DFT results

When the reaction SiHCl2* → SiHCl* + Cl* (decomposition of an adsorbed fragment; the group's Cl moves to a surface Ge atom that is three or more bonds from its site, and its Si atom bonds to a surface Ge atom that is two bonds from its site) at the two atoms of one dimer (Ge-SiHCl2 and Ge-H) on otherwise clean 1 ML Ge/Si(001)-(2×1) (2.36 nm² cell) is calculated with RPBE//r2SCAN+rVV10 (remark: r2SCAN+rVV10 missed its lab check on barriers; a state with two lone dangling bonds may have a lower, spin-polarized form), the activation energy is 1.10 eV and the reverse reaction barrier is 0.42 eV.

When the etch step *NbBr2 + *Br → NbBr3(g) (the Nb is an adatom, and takes Br from the terrace) on Nb(110) with a terrace Br density of 3.3 per nm² (1.23 nm² cell) is calculated with rev-vdW-DF2//r2SCAN+rVV10 (remark: not checked against measurements), the activation energy is 0.40 eV and the reverse barrier from the adsorbed products is 0.24 eV.

When the reaction Ge2H6(g) → GeH3* + GeH3* (dissociative adsorption) at the two atoms of one dimer (bare Si and bare Si) on otherwise Cl-covered Si(001)-2×1 (2.36 nm² cell) is calculated with r2SCAN+rVV10 (remark: this method missed its lab check on barriers; a lower path may exist), the activation energy from the adsorbed state is 0.87 eV, the transition-state energy relative to the separated reactants is 0.09 eV and the reverse reaction barrier is 2.76 eV.

We ran r2SCAN+rVV10 on the reaction O-H* + HfCpCl3 → O-Hf(C5H5)Cl2* + HCl (HfCpCl3 = trichloro(cyclopentadienyl)hafnium) on hydroxylated m-ZrO2(-111), bridging OH coverage 4.5 nm⁻² (1.33 nm² cell) (remark: this method missed its lab check on barriers; a higher saddle may lie on the way; an unconfirmed saddle; includes a rearrangement of the surface) and found that its activation barrier from the adsorbed state is 1.55 eV.

We ran RPBE//r2SCAN+rVV10 on the reaction AlCH3(g) + H* → AlH(CH3)* (insertion in a surface bond) at a surface C atom on H-covered 4H-SiC(000-1) (0.98 nm² cell) (remark: not checked against measurements) and found that its activation energy from the adsorbed state is 1.89 eV, its transition-state energy relative to the separated reactants is 2.02 eV, its reverse reaction barrier is 3.07 eV and its overall activation energy, largest rise from any state to a later one is 2.02 eV.

When the etch step (*O)2SiF2 + FNO(g) → (*O)SiF3 + *ONO (FNO breaking the Si-O back bond; once the site has reacted with 1 HF) on α-cristobalite SiO2(101) with 4.9 single silanols per nm² (1.63 nm² cell) is calculated with HSE06-D3(BJ)//r2SCAN+rVV10 (remark: r2SCAN+rVV10 missed its lab check on barriers; a lower path may exist), the activation energy from the adsorbed state is 0.72 eV, the transition-state energy relative to the separated reactants is 0.30 eV and the activation energy of the reverse reaction is 0.35 eV.

When the reaction NH2* + BuSH → SBu* + NH3 (BuSH = butanethiol) on amorphous Si3N4, surface groups: 4.3 NH2/nm² + 4.3 NH/nm² (1.16 nm² cell) is calculated with ωB97M-V//r2SCAN+rVV10 (remark: r2SCAN+rVV10 missed its lab check on barriers; its edge-sharing tetrahedra may be unusually reactive; one patch of a glass that a learned potential made; the slab has a lower form), the activation barrier from the adsorbed state is 1.07 eV and the transition-state energy relative to the separated reactants is 0.30 eV.

When the reaction Ga(CH3)2* → GaCH3* + CH3* (decomposition of an adsorbed fragment; the group's CH3 moves to a surface Ga atom that is three or more bonds from its site, and its Ga atom bonds to a surface N atom that is two bonds from its site) at two bonded surface atoms (Ga-H and N-Ga(CH3)2) on otherwise clean GaN(10-10) (1.32 nm² cell) is calculated with rev-vdW-DF2//r2SCAN+rVV10 (remark: r2SCAN+rVV10 missed its lab check on barriers), the activation energy is 0.27 eV and the reverse reaction barrier is 0.47 eV.

When the reaction Si-O + H2O → Si-OH + H-O of one molecule with one Si-O bond in vitreous Hf2Si2O5N2 (at one 1.64 Å bond picked for a low transition state, with the attacked Si bonded to 3 O and 1 N, and the leaving O to 1 Si and 2 Hf at angles of 90° and 138° to the bond) is calculated with r2SCAN+rVV10 (remark: barely checked against measurements; a learned potential made the glass; other bonds change too; probably about 0.2 eV too low, to judge by coupled cluster on molecules; the search is unsure in glasses with a metal; includes the molecule's move from another atom, where it may react more easily; the attacked bond doesn't fully break), the activation energy relative to the molecule's lowest-energy state next to the bond is 0.68 eV.

We ran rev-vdW-DF2//r2SCAN+rVV10 on the etch step *HfF + HF(g) → *HfF-F + H (on 1 O) (HF splitting its H-F bond; once the site has reacted with 1 HF) on clean (-111)-oriented slab of monoclinic HfO2 (1.31 nm² cell) (remark: not checked against measurements; a higher saddle may lie on the way; the saddle covers only a later part of the step) and found that its E_a from the initial state of the path is 0.09 eV and its transition-state energy relative to the separated reactants is -1.20 eV.

When the etch step HCl(g) → Cl (on 1 Sn) + H (on 1 O) (HCl splitting its H-Cl bond, starting over Sn and O) on bare (110) surface of rutile SnO2 (1.29 nm² cell) is calculated with r2SCAN+rVV10 (remark: not checked against measurements; no saddle was found; sensitive to the slab's thickness), the E_a from the start of the path is 0.00 eV.

We ran rev-vdW-DF2//r2SCAN+rVV10 on the reaction Hf(NO3)4 → Hf(NO3)3* + NO3* on a-TiO2 (4.1 OH/nm²) (1.46 nm² cell) (remark: r2SCAN+rVV10 missed its lab check on barriers; a lower path may exist; one patch of a glass that a learned potential made) and found that its activation barrier from the adsorbed state is 0.73 eV and its transition-state energy relative to the separated reactants is -0.70 eV.